{"compound": "ordered W0.5Mo0.5S2", "system": "freestanding sheet, biaxially strained in-plane by +2%", "method": "DFT (PBE)", "CBM depth below vacuum [eV]": 4.45}
{"compound": "rutile-type silicon dioxide(110) surface", "system": "8.9 Å thin film", "method": "rVV10", "CBM depth below vacuum [eV]": 4.36, "experimental value": "SiO2 (phase not stated): electron affinity 0.9 eV"}
{"compound": "InAl2P3", "system": "(010) film, about 12 Å thick ({110} on the underlying cubic axes), with Sb for the outermost P", "method": "LAK", "CBM depth below vacuum [eV]": 3.90}
{"compound": "Bi2OSe2", "system": "neutral Se vacancy defect (4-fold site) in a sheet, supercell size: 20 atoms", "method": "r2SCAN meta-GGA", "remark": "doubtful", "CBM depth below vacuum [eV]": 4.52}